| Crystal | System | Method | Remark | Result |
|---|---|---|---|---|
| dissociative attachment process e + NbBr₂ → Br + NbBr⁻ in the gas phase | - | PBE0-D3(BJ)//ωB97X-D3(BJ) | not checked against measurements; a ground state's spin is unsure | thermochemical onset at 0 K 3.08 eV |
| O-vacancy defect near the interface of an amorphous HfO₂ film on amorphous Al₂O₃ | d = 0.5 Å from interface 2 into a-Al₂O₃, first shell 2 Al / 1 Hf, EF = EV (a-HfO₂), μ ref. O₂ molecule | HSE06 | one site in one model; not checked against measurements | formation energy (q = +1) 2.79 eV; formation energy (q = 0) 5.61 eV; formation energy (q = -1) 10.65 eV; formation energy (q = -2) 15.53 eV |
| hydroxylated α-cristobalite SiO₂(101) (4.9 OH/nm², single silanols) | etch step (*NH)2(*O)SiF + HF(g) → (*NH)2SiF2 + *OH (HF breaking the Si-O back bond; NH in place of two of the site's O neighbours), 1.63 nm² surface cell | HSE06-D3(BJ)//r2SCAN+rVV10 with a CCSD(T) cluster correction | not checked against measurements | binding energy of the reactant to the surface (negative if bound) -0.61 eV; energy change on forming the product from the separated reactants -0.03 eV |
| an O dangling bond (backed by one Al) near the interface of amorphous Al2O3 on monolayer WSe2 | 1.2 Å into the amorphous Al2O3 from interface 2 | HSE06+D3(BJ) | one site in one model; one charge is only metastable; the glass itself may hold the carrier; not converged with the cell's size; this method missed its lab check | CTL (+1/0) referenced to the VBM of single-layer WSe₂ -0.77 eV; transition level below conduction band of monolayer WSe2 (+1/0) 2.52 eV; thermodynamic transition level ε(+1/0) relative to the valence band maximum of amorphous Al₂O₃ 1.45 eV; trap level (+1/0) below EC of a-Al₂O₃ 3.99 eV |
| 3-hexyne adsorbed on hydroxylated α-Al2O3(0001), with 15.3 bridging OH per nm² | coverage 0.73 per nm², intact | r2SCAN+rVV10 | - | minimum nonbonded C(ads)···H(surf) distance 2.38 Å |
| c-[C(CH(CH₂)₂)CCHC(CH₃)(O)CCH]* → c-[C(CH(CH)(CH₂))CCHC(CH₃)(O)CCH]* + H* on Ru(10-15) | - | harmonic transition-state theory on optB88-vdW//rev-vdW-DF2 | the same calculation in rev-vdW-DF2 missed its lab check on barriers | log10 k_fwd (s⁻¹) at 200 °C 8.6; log10 k_fwd (s⁻¹) at 300 °C 9.3; log10 k_fwd (s⁻¹) at 400 °C 9.9; 300 °C reverse rate constant per site at unit coverages, log10(k/s⁻¹) 5.4 |
| 2H-molybdenum ditelluride | B_Te | r2SCAN+rVV10 | - | QTAIM charge of the B atom with the defect in the 0 charge state -0.51 e; QTAIM charge of the B atom with the defect in the -1 charge state -0.50 e |
| gas-phase oxidative addition Ir(MeCp) + NH3 → IrH(MeCp)(NH2) | - | ωB97X-D3(BJ) | - | N···H separation in the product after cleavage of this bond 2.34 Å; Mayer bond index for the cleaved N-H bond in the product 0.00; interatomic distance R(Ir-N) of the newly created bond in the product 1.90 Å; Ir-N Mayer BO (bond formed, product) 1.21; interatomic distance R(Ir-H) of the newly created bond in the product 1.60 Å; Ir-H Mayer BO (bond formed, product) 0.94 |
| Σ85 (920)[001] symmetric tilt grain boundary in fcc Rh | - | r²SCAN | this method missed its lab check | EGB 1.651 J m-2; excess volume per area, ΔV/A 0.34 Å |
| amorphous InGaZnO4 | In atom (bonded to 6 O at 2.12 to 2.42 Å), defect-free, quenched sample 3 | HSE06 on r2SCAN geometries | such values missed their lab check, which had only other elements; a learned potential made the glass | ¹¹⁵In C_Q 97 MHz |
| polar orthorhombic (Pca21) ZrO2 with Sr on 3.12% of the cation sites and compensating vacancies on 1.56% of the O sites | clamped to the polar phase's (111) plane at -2% biaxial strain, in its own lowest orientation, one quasi-random Zr31SrO63 cell | PBEsol | not checked against measurements | energy relative to the polar orthorhombic Pca2_1 film 0.0 meV per formula unit |
| oxygen vacancy near the Al₂O₃/Al₀.₂₅Ga₀.₇₅N(0001) interface | interface 1: amorphous Al₂O₃ on the (0001) Ga-terminated face of Al₀.₂₅Ga₀.₇₅N, site 1.1 Å into the Al₂O₃, bonded to 2 Al + 1 Ga | HSE06 | one site in one model; a metastable level; this method missed its lab check | +1/0 CTL relative to the Al₀.₂₅Ga₀.₇₅N VBM 2.60 eV; thermodynamic transition level (+1/0), energy below the conduction band edge of Al₀.₂₅Ga₀.₇₅N 1.12 eV; thermodynamic transition level ε(+1/0) relative to the valence band maximum of amorphous Al₂O₃ 2.91 eV; trap level (+1/0) below EC of a-Al₂O₃ 2.53 eV |
| gaseous AlHCl2⁻ | doublet, anion of: dichlorohydridoaluminium | ωB97X-D3(BJ) | - | q_Hirshfeld(Al) 0.00 e; q_Hirshfeld(H) -0.22 e; Hirshfeld charge per Cl atom -0.39 e; Hirshfeld spin population ρ_spin(Al) 0.78; Hirshfeld spin population ρ_spin(H) 0.08; unpaired spin population on each chlorine from Hirshfeld analysis 0.07 |
| the gas-phase reaction cyclo[C(CH3)(SiH3)CHCHCHCH] → cyclo[CH(CH3)CHCHCHCH] + SiH2 | - | transition-state theory on r2SCAN-D4//ωB97M-V with Lindemann falloff | the same calculation in ωB97M-V missed its lab check on main-group rates; the saddle lies below the separated products | log10(k/s⁻¹) at 300 °C and 100 Pa N₂ -9.5 |
| t-ZrO₂:Ga (P42/nmc) with 12.5% Ga on the cation sublattice and 3.12% charge-compensating V_O on the O sublattice | in-plane lattice fixed to the polar phase's (001) plane at 0% biaxial strain, most stable orientation of this phase, one Zr₂₈Ga₄O₆₂ special quasirandom structure | PBEsol | the same calculation in r2SCAN+rVV10 missed its lab check; the tetragonal cell is distorted, and is tetragonal only on average | mean static dielectric constant at fixed strain 32.0; static εzz at fixed strain, z along the film normal and the fourfold axis normal to z 36.5; lowest principal static dielectric constant at constant strain 23.2; intermediate principal component of the static permittivity tensor (clamped) 34.9; highest principal component of the static clamped-strain permittivity 37.9 |
| Ta-doped 2H-MoTe₂ (P63/mmc, 12.5% of Mo sites substituted, 1.6×10²¹ cm⁻³) | layered bulk, neutral dopants in a periodic supercell, undoped r2SCAN+rVV10 lattice parameters, without SOC | TASK on r2SCAN+rVV10 geometries | not checked against measurements | free-hole-to-acceptor ratio p/NA 1 |